| formula | symmetry | method | volume [Å³/atom] |
|---|---|---|---|
| TlGeP | #156 | HSE | 26 |